First-principles data

Q: What does r2SCAN+rVV10 give for the (001) facet of B1 YBi (19.0 Å thin film)?
A: The workfunction is 4.10 eV.